Relaxed structures from a DFT study of these cases:
- an N vacancy with added H near the interface of Si3N4 on the polar faces of GaN
- an N vacancy near the interface of Si3N4 on the polar faces of GaN

They can include metastable forms and reference structures, such as a clean host or a free molecule. Learned potentials proposed many of the starting structures, and made any amorphous part.

A periodic cell (Ga75H22N145Si50), relaxed in r2SCAN:
292
Lattice="11.4786 0 0 -0.4415 11.4701 0 -0.2932 -0.2245 23.9293" pbc="T T T"
H 7.295 10.308 0.025
N 10.158 1.208 0.405
N 0.072 6.598 0.539
N 0.795 3.473 0.684
N 9.216 4.414 0.687
N 1.751 0.451 0.77
N 7.035 1.974 0.808
N 6.208 5.018 0.787
N 3.099 5.766 0.836
N 2.206 8.849 0.82
N 10.584 9.636 0.768
N 4.335 11.082 0.811
N 3.986 2.725 0.926
N 8.352 7.376 0.932
N 5.295 8.076 0.905
N 7.442 10.404 1.017
Ga 8.783 2.496 1.243
Ga 0.423 1.649 1.307
Ga 1.824 7.017 1.346
Ga 10.187 7.834 1.341
Ga 0.892 10.197 1.349
Ga 9.259 10.961 1.309
Ga 2.607 4.058 1.377
Ga 11.02 4.823 1.364
Ga 4.788 6.258 1.418
Ga 6.563 0.281 1.457
Ga 3.424 0.913 1.459
Ga 5.803 3.214 1.482
Ga 7.914 5.587 1.488
Ga 3.949 9.329 1.506
Ga 7.029 8.615 1.563
N 0.385 1.725 3.298
N 8.832 2.5 3.267
N 11.014 4.81 3.295
N 1.726 7.085 3.332
N 10.145 7.843 3.303
N 0.85 10.129 3.33
N 9.25 10.93 3.29
N 6.563 0.199 3.408
N 3.501 0.947 3.406
N 5.71 3.272 3.416
N 2.592 3.992 3.351
N 7.92 5.556 3.4
N 4.844 6.311 3.386
N 3.938 9.361 3.42
N 7.031 8.61 3.467
Ga 1.709 0.449 3.98
Ga 10.126 1.23 3.98
Ga 7.056 1.991 3.981
Ga 3.929 2.741 4.009
Ga 0.839 3.492 3.972
Ga 9.256 4.262 3.972
Ga 6.143 5.045 4.041
Ga 3.048 5.79 3.961
Ga -0.017 6.584 3.991
Ga 8.39 7.343 4.022
Ga 2.146 8.858 4.009
Ga 10.568 9.645 3.961
Ga 7.485 10.425 4.008
Ga 5.255 8.078 4.061
Ga 4.372 11.157 4.058
N 10.116 1.219 5.947
N 7.033 1.982 5.944
N 0.832 3.501 5.933
N 9.241 4.27 5.926
N 3.041 5.797 5.932
N -0.045 6.573 5.943
N 10.553 9.645 5.923
N 1.707 0.454 5.952
N 3.922 2.744 5.965
N 6.139 5.037 5.976
N 8.367 7.345 5.961
N 5.246 8.092 5.993
N 2.146 8.871 5.959
N 7.475 10.411 5.959
N 4.363 11.158 6
Ga 6.58 0.204 6.604
Ga 3.465 0.967 6.614
Ga 0.4 1.728 6.618
Ga 8.789 2.489 6.587
Ga 5.692 3.242 6.59
Ga 2.595 4.019 6.592
Ga 11.005 4.781 6.581
Ga 7.912 5.551 6.564
Ga 4.798 6.297 6.6
Ga 1.731 7.078 6.581
Ga 10.129 7.874 6.593
Ga 7.023 8.622 6.579
Ga 3.91 9.368 6.608
Ga 0.828 10.148 6.615
Ga 9.238 10.906 6.605
N 8.771 2.493 8.539
N 5.676 3.234 8.542
N 11.005 4.786 8.535
N 7.893 5.562 8.501
N 4.795 6.285 8.546
N 1.727 7.084 8.526
N 10.121 7.902 8.544
N 7.005 8.625 8.521
N 3.9 9.354 8.548
N 6.557 0.191 8.563
N 3.456 0.966 8.571
N 0.399 1.725 8.592
N 2.586 4.015 8.552
N 0.826 10.147 8.586
N 9.224 10.905 8.567
Ga 9.217 4.298 9.126
Ga -0.044 6.597 9.134
Ga 8.345 7.353 9.118
Ga 5.24 8.079 9.14
Ga 10.096 1.223 9.195
Ga 7.001 1.976 9.189
Ga 3.906 2.749 9.215
Ga 0.843 3.511 9.24
Ga 6.137 5.015 9.155
Ga 3.019 5.796 9.198
Ga 2.141 8.855 9.218
Ga 7.452 10.394 9.19
Ga 4.326 11.139 9.174
Ga 1.717 0.441 9.278
Ga 10.556 9.677 9.281
N 9.199 4.337 11.05
N 8.342 7.377 11.033
N 10.063 1.239 11.137
N 6.141 4.981 11.107
N 3.002 5.797 11.145
N -0.062 6.632 11.054
N 5.24 8.042 11.076
N 4.275 11.091 11.111
N 6.991 1.957 11.159
N 3.896 2.755 11.172
N 0.827 3.523 11.238
N 2.142 8.83 11.175
N 7.426 10.391 11.159
N 1.719 0.426 11.261
N 10.553 9.741 11.315
Ga 6.471 0.152 11.723
Ga 8.772 2.561 11.697
Ga 10.96 4.865 11.652
Ga 7.87 5.621 11.71
Ga 4.794 6.245 11.706
Ga 10.088 7.896 11.73
Ga 6.992 8.583 11.703
Ga 3.927 9.279 11.749
Ga 5.667 3.216 11.781
Ga 1.672 7.049 11.815
Ga 3.489 0.962 11.862
Ga 0.352 1.707 11.851
Ga 2.601 4.047 11.927
Ga 9.122 10.996 11.869
Ga 0.926 10.103 12.008
H 3.759 1.122 13.447
H 0.213 1.506 13.389
N 8.925 2.947 13.55
N 6.077 -0.017 13.554
N 10.779 5.199 13.582
N 8.066 5.773 13.628
N 4.995 6.09 13.605
N 9.977 7.82 13.627
N 6.96 8.275 13.592
N 1.384 7.13 13.735
N 4.038 8.674 13.741
N 2.936 4.258 13.806
N 8.998 -0.012 13.936
N 5.558 3.127 13.874
H -0.03 4.535 14.005
N 1.552 9.82 13.959
H 6.529 3.37 14.106
Si 9.134 4.57 14.078
Si 8.38 7.417 14.146
H 4.249 9.611 14.121
Si 5.471 7.602 14.194
Si -0.235 6.837 14.259
H 0.427 2.65 14.443
Si 4.538 4.639 14.366
Si 2.362 8.337 14.484
H 9.298 10.963 14.484
Si 5.561 1.315 14.58
Si 6.933 11.165 14.628
Si 8.804 1.709 14.709
N 0.528 3.392 15.141
N 7.226 1.366 15.284
Si 2.151 3.891 15.27
Si 0.875 10.596 15.256
N 1.493 0.802 15.536
N 9.186 4.325 15.745
N 10.646 10.633 15.666
N 4.617 0.443 15.916
N 10.071 1.831 15.9
N 3.328 2.72 15.873
N 5.656 7.64 15.905
N 8.439 7.853 15.853
N 6.559 10.166 15.939
N -0.406 6.789 16.008
N 4.678 4.814 16.103
Si 10.595 3.453 16.165
N 2.77 8.044 16.172
Si -0.14 0.792 16.277
Si 2.986 1.162 16.324
H 9.03 5.117 16.356
N 1.931 5.249 16.389
Si 7.002 8.573 16.443
Si 9.783 7.582 16.885
Si 4.336 7.919 16.902
N 1.261 10.023 16.9
Si 5.23 10.852 16.928
Si 4.495 3.328 17
H 6.37 2.039 17.092
Si 0.485 5.755 17.147
Si 3.412 5.376 17.215
Si -0.392 10.187 17.29
N 4.215 9.564 17.546
N 11.064 4.205 17.602
Si 2.478 9.17 17.627
N 5.639 2.342 17.742
H 6.792 6.051 17.823
N 10.276 8.906 17.929
N -0.185 0.302 17.997
N 2.565 1.32 17.992
N 9.382 6.433 18.077
N 4.021 6.69 18.103
N 6.78 0.103 18.193
N 3.446 3.982 18.218
N 7.029 8.741 18.154
H 1.921 0.624 18.345
H 8.679 2.17 18.592
N 0.596 6.753 18.584
Si 7.907 6.002 18.78
Si 7.303 10.335 18.874
N 9.59 2.205 19.042
Si 2.655 2.706 19
Si 10.032 3.884 19.023
Si 5.851 1.265 19.18
N 8.339 4.435 19.309
Si 10.263 0.665 19.369
Si 10.554 6.506 19.359
N 2.066 8.886 19.373
N 8.909 10.64 19.456
Si 10.07 9.287 19.627
Si 6.454 8.107 19.727
Si 4.246 6.263 19.824
N 4.883 -0.059 19.991
Si 1.586 7.283 19.953
N 1.295 3.015 20.051
N 5.417 4.913 20.141
N 10.908 4.967 20.053
N 3.814 2.319 20.183
N 7.484 6.863 20.241
N 2.536 5.857 20.28
N 9.893 7.761 20.313
N 4.847 7.904 20.285
N 6.574 9.74 20.315
N 6.413 2.478 20.363
Si 7.124 4.046 20.423
Si 1.104 4.657 20.606
N -0.081 9.91 20.586
Si 1.652 10.12 20.651
N 2.04 0.409 20.77
Si 4.93 3.387 20.763
Si 4.718 9.722 20.813
Si 3.718 0.774 20.898
N 10.802 0.885 21.069
H -0.479 10.715 21.09
Si 0.882 1.668 21.177
Si 8.69 7.362 21.466
H 0.123 8.178 21.55
N 0.697 7.335 21.575
N 3.088 9.9 21.716
Si 7.201 10.052 21.915
N 7.382 4.374 22.145
N 8.245 0.25 22.155
N 0.734 4.729 22.303
N 8.186 8.733 22.31
N 4.731 3.672 22.444
N 9.561 6.029 22.37
N 5.49 10.064 22.421
H 7.438 0.78 22.501
N 4.195 0.945 22.538
Si 9.67 1.233 22.453
N 9.925 3.008 22.463
H 2.418 2.745 22.646
H 5.549 6.2 22.601
Si -0.148 6.181 22.655
Si 8.945 4.415 22.836
Si 0.207 3.191 22.866
Si 5.891 4.808 22.964
Si 4.062 10.803 22.995
Si 3.772 2.466 23.148
H 1.988 8.626 23.727
H 10.211 9.397 23.677
H 7.996 7.298 23.85
H 5.038 7.917 23.815

A periodic cell (Ga75H22N145Si50, charge +2), relaxed in r2SCAN:
292
Lattice="11.4786 0 0 -0.4415 11.4701 0 -0.2932 -0.2245 23.9293" pbc="T T T"
H 7.188 10.372 0.025
N 10.078 1.229 0.404
N 0.07 6.588 0.54
N 6.686 2.062 0.628
N 0.807 3.466 0.689
N 9.198 4.413 0.677
N 1.702 0.455 0.754
N 6.215 5.068 0.824
N 3.105 5.771 0.832
N 2.169 8.838 0.829
N 10.551 9.653 0.765
N 4.283 11.049 0.806
N 4.057 2.668 0.947
N 8.341 7.415 0.926
N 5.278 8.098 0.908
N 7.383 10.473 1.01
Ga 8.688 2.531 1.165
Ga 0.389 1.656 1.325
Ga 2.664 4.025 1.295
Ga 10.183 7.848 1.343
Ga 9.222 10.964 1.317
Ga 11.026 4.817 1.37
Ga 4.771 6.299 1.436
Ga 1.813 7 1.366
Ga 0.862 10.197 1.354
Ga 6.452 0.282 1.483
Ga 3.368 0.914 1.464
Ga 7.926 5.635 1.499
Ga 3.902 9.309 1.532
Ga 7.006 8.651 1.564
Ga 5.721 3.4 1.729
N 8.732 2.496 3.173
N 0.341 1.733 3.295
N 2.585 3.985 3.307
N 10.985 4.805 3.289
N 1.705 7.079 3.339
N 10.128 7.85 3.299
N 0.821 10.132 3.328
N 9.212 10.935 3.283
N 6.519 0.236 3.398
N 3.457 0.946 3.412
N 7.901 5.577 3.404
N 4.826 6.325 3.397
N 3.908 9.367 3.434
N 7.005 8.629 3.463
N 5.69 3.305 3.563
Ga 1.667 0.447 3.994
Ga 10.075 1.241 3.954
Ga 7.026 1.991 4.048
Ga 3.866 2.735 4.049
Ga 0.829 3.5 3.958
Ga 9.222 4.262 3.953
Ga 3.027 5.781 3.962
Ga -0.042 6.585 3.995
Ga 8.376 7.367 4.03
Ga 2.113 8.857 4.021
Ga 10.542 9.652 3.966
Ga 7.451 10.439 4.013
Ga 6.137 5.11 4.112
Ga 5.231 8.095 4.078
Ga 4.323 11.163 4.075
N 10.08 1.235 5.919
N 0.813 3.51 5.918
N 9.214 4.267 5.904
N 3.021 5.8 5.93
N -0.071 6.579 5.939
N 10.525 9.656 5.922
N 1.678 0.46 5.955
N 7.01 1.986 5.975
N 3.893 2.747 5.987
N 6.122 5.059 6.019
N 8.347 7.358 5.96
N 5.224 8.105 6.002
N 2.12 8.878 5.963
N 7.444 10.426 5.954
N 4.338 11.168 6.006
Ga 6.551 0.205 6.628
Ga 3.434 0.97 6.631
Ga 0.37 1.738 6.608
Ga 8.771 2.499 6.604
Ga 5.664 3.255 6.608
Ga 2.567 4.028 6.604
Ga 10.981 4.785 6.572
Ga 7.905 5.565 6.578
Ga 4.769 6.315 6.62
Ga 1.706 7.082 6.58
Ga 10.109 7.884 6.598
Ga 7.003 8.633 6.587
Ga 3.883 9.377 6.617
Ga 0.801 10.154 6.623
Ga 9.211 10.921 6.601
N 8.754 2.503 8.546
N 10.983 4.794 8.525
N 7.884 5.573 8.507
N 1.706 7.093 8.521
N 10.105 7.91 8.545
N 6.994 8.636 8.524
N 6.537 0.198 8.577
N 3.435 0.973 8.58
N 0.376 1.732 8.58
N 5.658 3.242 8.553
N 2.565 4.024 8.556
N 4.777 6.3 8.559
N 3.88 9.366 8.553
N 0.808 10.154 8.589
N 9.206 10.917 8.561
Ga 9.203 4.307 9.134
Ga -0.061 6.604 9.134
Ga 8.333 7.363 9.127
Ga 5.228 8.098 9.139
Ga 10.08 1.231 9.198
Ga 6.985 1.984 9.197
Ga 3.885 2.756 9.218
Ga 0.817 3.517 9.231
Ga 6.125 5.026 9.151
Ga 2.997 5.808 9.192
Ga 2.122 8.861 9.219
Ga 7.438 10.405 9.196
Ga 4.304 11.148 9.188
Ga 1.694 0.449 9.28
Ga 10.537 9.685 9.28
N 8.336 7.384 11.043
N 10.052 1.246 11.138
N 9.185 4.345 11.056
N 6.132 4.993 11.102
N 2.988 5.809 11.135
N -0.07 6.638 11.056
N 5.239 8.068 11.074
N 4.262 11.104 11.123
N 6.98 1.964 11.169
N 3.88 2.763 11.175
N 0.805 3.53 11.227
N 2.131 8.835 11.18
N 7.416 10.405 11.164
N 1.703 0.434 11.262
N 10.542 9.745 11.316
Ga 6.459 0.159 11.729
Ga 8.764 2.569 11.7
Ga 10.944 4.873 11.651
Ga 7.859 5.629 11.715
Ga 4.785 6.271 11.661
Ga 10.084 7.901 11.737
Ga 6.993 8.597 11.705
Ga 3.915 9.291 11.745
Ga 5.654 3.226 11.76
Ga 1.662 7.054 11.817
Ga 3.471 0.971 11.871
Ga 0.338 1.715 11.85
Ga 2.575 4.057 11.89
Ga 9.117 11.003 11.862
Ga 0.914 10.11 11.997
H 0.206 1.529 13.393
H 3.732 1.119 13.453
N 6.075 -0.009 13.572
N 8.933 2.95 13.555
N 10.77 5.202 13.586
N 8.059 5.777 13.638
N 4.992 6.134 13.555
N 9.99 7.82 13.64
N 6.98 8.299 13.605
N 4.044 8.69 13.749
N 2.891 4.302 13.776
N 1.394 7.117 13.751
N 9.007 -0.012 13.935
N 5.542 3.155 13.886
H -0.044 4.531 13.997
N 1.557 9.81 13.966
H 6.508 3.434 14.103
Si 9.129 4.572 14.085
H 4.245 9.635 14.114
Si 8.393 7.416 14.151
Si 5.483 7.627 14.177
Si 4.493 4.7 14.277
Si -0.229 6.828 14.27
H 0.391 2.668 14.434
Si 2.371 8.332 14.484
H 9.304 10.954 14.475
Si 5.618 1.344 14.589
Si 6.948 11.165 14.628
Si 8.822 1.707 14.705
N 0.504 3.397 15.148
Si 2.114 3.911 15.236
N 7.251 1.37 15.293
Si 0.873 10.576 15.257
N 1.493 0.783 15.534
N 10.647 10.619 15.686
N 3.275 2.709 15.801
N 9.176 4.323 15.758
N 10.074 1.819 15.911
N 5.678 7.638 15.895
N 8.464 7.835 15.87
N 4.671 0.531 15.982
N 4.615 4.886 16.003
N -0.391 6.759 16.029
N 6.584 10.17 15.956
Si 10.576 3.444 16.185
N 2.791 8.018 16.187
Si -0.138 0.783 16.273
Si 2.983 1.152 16.305
H 9.011 5.113 16.366
Si 7.028 8.56 16.433
N 1.934 5.177 16.47
Si 4.504 3.357 16.731
Si 9.802 7.554 16.911
Si 4.365 7.923 16.892
N 1.279 10.01 16.905
Si 5.256 10.856 16.924
Si 3.438 5.396 17.198
Si 0.479 5.727 17.18
Si -0.373 10.177 17.299
H 6.649 2.478 17.423
N 4.238 9.574 17.538
N 11.061 4.172 17.633
Si 2.498 9.158 17.625
N 5.705 2.711 17.711
H 6.863 6.009 17.862
N 10.309 8.891 17.95
N -0.143 0.306 18.009
N 2.564 1.295 17.975
N 9.42 6.412 18.125
N 4.075 6.674 18.1
N 6.855 0.055 18.211
N 3.614 3.915 18.212
N 7.07 8.702 18.155
H 1.835 0.648 18.258
N 0.638 6.746 18.601
Si 7.958 5.951 18.845
Si 7.4 10.262 18.877
Si 2.667 2.635 19.008
N 9.631 2.184 19.106
Si 10.055 3.862 19.068
H 8.627 2.18 19.28
Si 5.11 3.346 19.265
Si 10.333 0.651 19.396
N 8.384 4.417 19.445
Si 10.605 6.492 19.394
N 2.143 8.869 19.382
Si 6.125 0.922 19.476
N 8.978 10.621 19.493
Si 6.517 8.071 19.73
Si 10.157 9.273 19.65
Si 4.299 6.237 19.806
N 5.53 4.853 19.996
Si 1.642 7.264 19.957
N 4.966 -0.145 20.12
N 3.962 2.378 20.105
N 6.564 2.413 20.108
N 1.365 2.987 20.083
N 10.978 4.951 20.071
N 2.602 5.823 20.259
N 7.537 6.851 20.285
N 4.909 7.845 20.3
N 9.961 7.759 20.348
N 6.634 9.699 20.328
Si 7.096 4.01 20.522
Si 1.163 4.639 20.619
N 0.021 9.918 20.582
Si 1.752 10.112 20.665
N 2.195 0.423 20.811
Si 3.855 0.898 20.925
Si 4.751 9.594 20.887
N 10.893 0.85 21.126
H -0.393 10.693 21.121
Si 0.982 1.636 21.225
Si 8.751 7.352 21.485
N 0.765 7.309 21.584
H 0.215 8.168 21.569
H 4.398 3.51 21.699
N 3.128 9.79 21.769
Si 7.257 10.003 21.93
N 8.267 0.246 22.103
N 7.392 4.311 22.202
N 0.805 4.718 22.318
N 8.259 8.72 22.341
N 9.601 6.003 22.366
H 7.471 0.742 22.51
Si 9.711 1.222 22.457
N 9.982 2.999 22.457
H 5.535 6.158 22.538
N 5.542 9.965 22.461
N 4.364 0.884 22.552
N 4.785 3.595 22.631
Si -0.101 6.167 22.663
Si 8.985 4.407 22.831
Si 0.266 3.195 22.884
Si 5.9 4.802 22.994
Si 4.081 10.696 23.001
Si 4.826 2.161 23.519
H 1.964 8.607 23.738
H 10.172 9.405 23.674
H 7.989 7.347 23.843
H 5.011 7.94 23.819

A periodic cell (Ga75H22N145Si50, charge -2), relaxed in r2SCAN:
292
Lattice="11.4786 0 0 -0.4415 11.4701 0 -0.2932 -0.2245 23.9293" pbc="T T T"
H 7.293 10.302 0.015
N 10.163 1.202 0.377
N 0.077 6.599 0.521
N 1.755 0.449 0.75
N 0.795 3.469 0.67
N 9.214 4.416 0.671
N 7.033 1.971 0.786
N 6.21 5.015 0.779
N 3.103 5.765 0.815
N 2.208 8.847 0.809
N 10.586 9.633 0.754
N 4.335 11.079 0.803
N 3.986 2.723 0.918
N 8.352 7.376 0.921
N 5.296 8.073 0.895
N 7.443 10.402 1.006
Ga 8.783 2.491 1.244
Ga 0.422 1.644 1.301
Ga 1.826 7.014 1.342
Ga 10.191 7.834 1.339
Ga 0.892 10.197 1.345
Ga 9.264 10.962 1.306
Ga 2.606 4.061 1.376
Ga 11.019 4.821 1.361
Ga 4.787 6.255 1.419
Ga 6.567 0.282 1.458
Ga 3.421 0.911 1.46
Ga 5.807 3.208 1.482
Ga 7.917 5.588 1.486
Ga 3.949 9.326 1.504
Ga 7.029 8.614 1.563
N 0.386 1.724 3.288
N 8.828 2.502 3.26
N 2.592 3.993 3.345
N 11.013 4.809 3.289
N 1.729 7.083 3.323
N 10.147 7.843 3.296
N 0.852 10.129 3.321
N 9.25 10.931 3.282
N 6.563 0.2 3.403
N 3.502 0.947 3.401
N 5.71 3.271 3.411
N 7.919 5.558 3.394
N 4.843 6.31 3.381
N 3.939 9.36 3.415
N 7.029 8.611 3.463
Ga 1.709 0.448 3.982
Ga 10.125 1.232 3.976
Ga 7.059 1.992 3.988
Ga 3.928 2.742 4.011
Ga 0.837 3.491 3.971
Ga 9.257 4.261 3.975
Ga 6.145 5.044 4.043
Ga 3.047 5.79 3.966
Ga -0.016 6.582 3.988
Ga 8.393 7.345 4.023
Ga 2.146 8.857 4.008
Ga 10.568 9.646 3.961
Ga 7.488 10.426 4.01
Ga 5.256 8.078 4.062
Ga 4.372 11.156 4.059
N 10.118 1.22 5.943
N 7.033 1.984 5.949
N 0.835 3.502 5.933
N 9.242 4.271 5.93
N 3.044 5.797 5.934
N -0.041 6.573 5.94
N 10.556 9.645 5.924
N 1.711 0.455 5.952
N 3.925 2.745 5.967
N 6.141 5.038 5.978
N 8.367 7.345 5.961
N 5.247 8.093 5.994
N 2.15 8.87 5.958
N 7.476 10.411 5.961
N 4.365 11.159 6
Ga 6.582 0.205 6.608
Ga 3.466 0.968 6.618
Ga 0.4 1.728 6.619
Ga 8.792 2.489 6.59
Ga 5.694 3.244 6.596
Ga 2.595 4.019 6.597
Ga 11.007 4.782 6.584
Ga 7.915 5.552 6.57
Ga 4.8 6.299 6.604
Ga 1.732 7.079 6.583
Ga 10.132 7.873 6.592
Ga 7.025 8.623 6.582
Ga 3.911 9.37 6.611
Ga 0.832 10.15 6.618
Ga 9.241 10.909 6.605
N 8.771 2.496 8.547
N 11.006 4.791 8.543
N 7.893 5.566 8.51
N 1.729 7.088 8.533
N 10.122 7.903 8.546
N 7.006 8.626 8.527
N 6.559 0.194 8.571
N 3.457 0.971 8.582
N 0.4 1.729 8.599
N 5.677 3.239 8.552
N 2.588 4.018 8.563
N 4.795 6.291 8.553
N 3.902 9.358 8.555
N 0.833 10.153 8.594
N 9.227 10.909 8.571
Ga 9.219 4.299 9.13
Ga -0.043 6.602 9.136
Ga 8.348 7.357 9.121
Ga 5.243 8.084 9.145
Ga 10.099 1.226 9.2
Ga 7.003 1.979 9.197
Ga 3.909 2.753 9.222
Ga 0.842 3.512 9.245
Ga 6.139 5.021 9.159
Ga 3.02 5.8 9.201
Ga 2.142 8.859 9.223
Ga 7.457 10.397 9.191
Ga 4.329 11.143 9.176
Ga 1.716 0.448 9.287
Ga 10.56 9.678 9.281
N 8.346 7.379 11.042
N 10.066 1.241 11.147
N 9.2 4.34 11.06
N 6.145 4.992 11.113
N -0.058 6.635 11.063
N 5.245 8.047 11.087
N 4.279 11.095 11.123
N 6.994 1.958 11.174
N 3.905 2.762 11.192
N 3.004 5.799 11.154
N 2.147 8.832 11.188
N 7.434 10.392 11.163
N 1.729 0.438 11.298
N 0.829 3.527 11.251
N 10.564 9.743 11.323
Ga 6.484 0.147 11.726
Ga 8.774 2.562 11.703
Ga 10.961 4.869 11.651
Ga 7.873 5.626 11.711
Ga 4.796 6.25 11.707
Ga 10.092 7.904 11.729
Ga 6.997 8.589 11.707
Ga 3.507 0.972 11.848
Ga 5.681 3.231 11.793
Ga 1.674 7.052 11.818
Ga 3.929 9.283 11.756
Ga 0.348 1.714 11.863
Ga 2.599 4.051 11.931
Ga 9.133 10.993 11.872
Ga 0.927 10.106 12.016
H 0.184 1.545 13.405
H 3.966 1.206 13.528
N 6.07 -0.068 13.55
N 8.919 2.951 13.562
N 10.777 5.201 13.59
N 8.065 5.776 13.636
N 4.986 6.099 13.612
N 9.979 7.819 13.634
N 6.96 8.273 13.602
N 1.386 7.129 13.747
N 2.937 4.254 13.815
N 4.039 8.671 13.76
N 5.565 3.164 13.864
N 8.974 0.005 13.971
H -0.03 4.537 14.005
N 1.567 9.817 13.983
H 6.532 3.382 14.123
Si 9.131 4.572 14.081
Si 8.38 7.418 14.147
H 4.251 9.613 14.127
Si 5.471 7.604 14.198
Si -0.235 6.837 14.26
H 0.417 2.654 14.437
Si 4.544 4.639 14.36
Si 5.448 1.283 14.507
Si 2.366 8.334 14.495
H 9.277 10.974 14.5
Si 6.908 11.184 14.643
Si 8.764 1.714 14.72
N 0.526 3.384 15.149
N 7.168 1.377 15.264
Si 2.151 3.882 15.272
Si 0.878 10.592 15.265
N 1.483 0.8 15.538
N 10.647 10.625 15.672
N 9.183 4.33 15.752
N 4.585 0.406 15.928
N 10.05 1.831 15.91
N 3.324 2.705 15.876
N 5.657 7.634 15.913
N 8.44 7.858 15.857
N 6.547 10.166 15.948
N -0.405 6.789 16.012
N 4.677 4.806 16.103
Si 10.588 3.448 16.164
N 2.768 8.037 16.188
Si -0.155 0.791 16.268
Si 2.977 1.147 16.333
H 9.042 5.128 16.357
N 1.93 5.241 16.395
Si 7 8.575 16.441
Si 9.784 7.584 16.885
Si 4.337 7.911 16.91
N 1.266 10.03 16.915
Si 5.215 10.844 16.929
Si 4.495 3.317 16.991
H 6.34 2.004 17.054
Si 0.484 5.751 17.146
Si 3.416 5.367 17.214
Si -0.39 10.191 17.296
N 11.06 4.203 17.601
Si 2.479 9.164 17.632
N 4.218 9.549 17.566
N 5.637 2.325 17.727
H 6.793 6.05 17.818
N 10.281 8.906 17.932
N -0.191 0.305 17.993
N 2.552 1.316 17.998
N 9.382 6.436 18.076
N 4.024 6.679 18.105
N 6.78 0.098 18.191
N 3.451 3.973 18.215
N 7.033 8.736 18.154
H 1.9 0.628 18.35
H 8.685 2.17 18.556
N 0.597 6.749 18.583
Si 7.907 6.003 18.776
Si 7.302 10.331 18.87
N 9.581 2.204 19.035
Si 2.652 2.703 18.998
Si 10.028 3.883 19.019
Si 5.854 1.261 19.169
N 8.336 4.434 19.301
Si 10.259 0.668 19.364
Si 10.554 6.506 19.358
N 2.063 8.88 19.375
N 8.907 10.639 19.452
Si 10.068 9.288 19.628
Si 6.453 8.104 19.726
Si 4.247 6.258 19.823
N 4.88 -0.058 19.981
N 1.289 3.014 20.04
N 10.905 4.965 20.047
Si 1.586 7.277 19.951
N 5.416 4.909 20.133
N 3.807 2.319 20.184
N 7.483 6.86 20.237
N 6.41 2.478 20.35
N 2.537 5.852 20.275
N 9.892 7.761 20.309
N 4.847 7.899 20.284
N 6.57 9.738 20.309
Si 7.122 4.044 20.418
Si 1.1 4.653 20.601
N -0.083 9.91 20.584
Si 1.651 10.118 20.65
N 2.039 0.407 20.764
Si 4.928 3.383 20.758
Si 4.716 9.725 20.808
Si 3.716 0.772 20.894
N 10.803 0.885 21.052
H -0.478 10.722 21.081
Si 0.88 1.668 21.171
Si 8.69 7.359 21.463
H 0.127 8.174 21.544
N 0.698 7.329 21.563
N 3.088 9.901 21.707
Si 7.199 10.056 21.909
N 8.242 0.252 22.138
N 7.382 4.371 22.134
N 0.732 4.725 22.293
N 8.183 8.735 22.293
N 9.924 3.009 22.443
N 4.731 3.67 22.435
N 9.559 6.027 22.356
N 5.487 10.066 22.411
H 7.443 0.777 22.513
N 4.199 0.943 22.529
Si 9.675 1.227 22.452
H 2.421 2.736 22.63
H 5.55 6.19 22.587
Si -0.147 6.179 22.654
Si 8.944 4.411 22.829
Si 0.203 3.187 22.861
Si 5.892 4.802 22.963
Si 4.061 10.803 22.995
Si 3.772 2.463 23.145
H 1.991 8.624 23.718
H 10.219 9.398 23.662
H 7.992 7.295 23.84
H 5.037 7.911 23.805
